Calculated properties

r2SCAN gives Sc2Au4ZnAl [R-3m] an electronic density of states at the Fermi level N(E<sub>F</sub>) of 0.45 per eV per atom.
r2SCAN gives YNi5Si2 [Immm] an electronic density of states at the Fermi level N(E<sub>F</sub>) of 0.48 per eV per atom.
r2SCAN predicts that the Sr-Au-In compound Sr<sub>3</sub>Au<sub>4</sub>In [Immm] has an electronic density of states at the Fermi level N(E<sub>F</sub>) of 0.47 per eV per atom.
r2SCAN predicts that the Mn-Pt-Cu compound MnPt<sub>2</sub>Cu [I4/mmm] has an electronic density of states at the Fermi level N(E<sub>F</sub>) of 0.38 per eV per atom.
r2SCAN predicts that La4Pt2In5 [P2/m] has an electronic density of states at the Fermi level N(E<sub>F</sub>) of 0.70 per eV per atom.
r2SCAN predicts that AlZr<sub>3</sub>N<sub>2</sub> (aluminum zirconium nitride) [P6<sub>3</sub>/mmc] has an electronic density of states at the Fermi level N(E<sub>F</sub>) of 0.39 per eV per atom.
r2SCAN predicts that the Sr-Mg-Au-Sn compound SrMgAu<sub>4</sub>Sn<sub>2</sub> [R-3m] has an electronic density of states at the Fermi level N(E<sub>F</sub>) of 0.31 per eV per atom.
r2SCAN predicts that the Ca-Ru-Sn compound Ca<sub>2</sub>RuSn<sub>3</sub> [P6<sub>3</sub>/mmc] has an electronic density of states at the Fermi level N(E<sub>F</sub>) of 0.14 per eV per atom.
r2SCAN gives MgMn<sub>6</sub>Ge<sub>6</sub> (magnesium manganese germanide) [Immm] an electronic density of states at the Fermi level N(E<sub>F</sub>) of 0.35 per eV per atom.
r2SCAN predicts that the Y-Cu-Zn compound Y<sub>2</sub>Cu<sub>3</sub>Zn<sub>4</sub> [Fmmm] has an electronic density of states at the Fermi level N(E<sub>F</sub>) of 0.35 per eV per atom.
r2SCAN+rVV10 gives Nb<sub>2</sub>PdSe<sub>4</sub>S<sub>2</sub> [C2/m] an electronic density of states at the Fermi level N(E<sub>F</sub>) of 0.18 per eV per atom.
r2SCAN predicts that YMgPt2Al2 [P-3m1] has an electronic density of states at the Fermi level N(E<sub>F</sub>) of 0.46 per eV per atom.
r2SCAN+rVV10 gives Ga<sub>2</sub>BiAs (gallium bismuth arsenide) [P-4m2] an electronic density of states at the Fermi level N(E<sub>F</sub>) of 0.007 per eV per atom.
r2SCAN predicts that the Hf-Zr-Zn compound Hf<sub>4</sub>ZrZn [P4/mmm] has an electronic density of states at the Fermi level N(E<sub>F</sub>) of 1.10 per eV per atom.
r2SCAN+rVV10 predicts that Ba2AuInTe5 [Cmc21] has an electronic density of states at the Fermi level N(E<sub>F</sub>) of 0.19 per eV per atom.
r2SCAN gives the Sc-Ni-Cu-Zn compound Sc<sub>3</sub>NiCu<sub>2</sub>Zn<sub>3</sub> [P-62m] an electronic density of states at the Fermi level N(E<sub>F</sub>) of 0.76 per eV per atom.
r2SCAN gives the Cr-Pd compound CrPd<sub>2</sub> [Pnma] an electronic density of states at the Fermi level N(E<sub>F</sub>) of 1.00 per eV per atom.
r2SCAN+rVV10 predicts that BaLaAg<sub>2</sub>Sb<sub>2</sub> (barium lanthanum silver antimonide) [P-3m1] has an electronic density of states at the Fermi level N(E<sub>F</sub>) of 0.49 per eV per atom.
r2SCAN predicts that Tl<sub>2</sub>Ta<sub>2</sub>O<sub>7</sub> (thallium tantalum oxide) [Fd-3m] has an electronic density of states at the Fermi level N(E<sub>F</sub>) of 0.038 per eV per atom.
r2SCAN gives the Ba-Pd-Pt-Sn compound BaPdPtSn [R3m] an electronic density of states at the Fermi level N(E<sub>F</sub>) of 0.56 per eV per atom.
r2SCAN+rVV10 gives BaLa<sub>2</sub>P (barium lanthanum phosphide) [R3m] an electronic density of states at the Fermi level N(E<sub>F</sub>) of 1.07 per eV per atom.
r2SCAN gives WAl<sub>6</sub>Ge (tungsten aluminum germanide) [Pm-3] an electronic density of states at the Fermi level N(E<sub>F</sub>) of 0.31 per eV per atom.
r2SCAN predicts that the W-Ru-Ir compound WRu<sub>2</sub>Ir [Cmcm] has an electronic density of states at the Fermi level N(E<sub>F</sub>) of 0.65 per eV per atom.
r2SCAN gives Ca<sub>2</sub>LaAlO (calcium lanthanum aluminum oxide) [P4/mmm] an electronic density of states at the Fermi level N(E<sub>F</sub>) of 0.15 per eV per atom.
r2SCAN predicts that the Sr-Hf-Pt compound SrHfPt [P4/nmm] has an electronic density of states at the Fermi level N(E<sub>F</sub>) of 0.76 per eV per atom.
r2SCAN gives the Fe-Ni-Ga-Al compound FeNiGaAl [Pmmm] an electronic density of states at the Fermi level N(E<sub>F</sub>) of 0.31 per eV per atom.
r2SCAN gives Hf4Ti3Nb [Pmm2] an electronic density of states at the Fermi level N(E<sub>F</sub>) of 0.89 per eV per atom.
r2SCAN gives Mn<sub>3</sub>Se<sub>2</sub>S<sub>2</sub> [P-1] an electronic density of states at the Fermi level N(E<sub>F</sub>) of 0.14 per eV per atom.
r2SCAN predicts that the La-Mg-Zn compound La<sub>5</sub>Mg<sub>4</sub>Zn<sub>4</sub> [I4/m] has an electronic density of states at the Fermi level N(E<sub>F</sub>) of 0.78 per eV per atom.
r2SCAN predicts that the Sr-Cu-Au-Ga compound Sr<sub>2</sub>CuAu<sub>4</sub>Ga<sub>3</sub> [P-4m2] has an electronic density of states at the Fermi level N(E<sub>F</sub>) of 0.44 per eV per atom.
r2SCAN+U predicts that Sr2FeHfO6 [C2/m] has an electronic density of states at the Fermi level N(E<sub>F</sub>) of 0.036 per eV per atom.
r2SCAN predicts that the Sc-Ni-Rh-Ga compound Sc<sub>4</sub>Ni<sub>2</sub>RhGa [R-3m] has an electronic density of states at the Fermi level N(E<sub>F</sub>) of 0.40 per eV per atom.